First-principles data

Within r²SCAN+U+rVV10, monoclinic Cu2OF2 (No. 15) is found to have a lead of the best altermagnetic order over the best other of -0.7 meV per magnetic atom. Ti2CoNi3ZnGa (R3m) was studied in r2SCAN, where its bulk modulus equals 176 GPa.